Calculated properties

HgZn2Si3As6 (space group Fdd2) was studied in r2SCAN, where its formation energy equals -0.2 eV/atom.

Within r²SCAN+U, AlIrV₂O₈ (space group Cmm2) is found to have a formation energy of -2.2 eV/atom.

Nb₂Ru₃Ge₂ (space group R3m) was studied in r2SCAN, where its formation energy equals -0.5 eV/atom.

BaAg₂SiS₄ (space group I-42m) was studied in r2SCAN, where its formation energy equals -1.1 eV/atom.

Within r²SCAN+U+rVV10, SrO₂ (space group I4/mmm) is found to have a formation energy of -2.2 eV/atom. As measured, it has a formation enthalpy of -633.5 kJ/mol (tetragonal, 298 K).

Within r2SCAN, GeIrO4 (space group P2/m) is found to have a formation energy of -1.2 eV/atom.

HfNbO4 (space group P21) was studied in SCAN, where its formation energy equals -3.3 eV/atom.

LaTeF (space group P6₃/mmc) was studied in r²SCAN+rVV10, where its formation energy equals -3.1 eV/atom.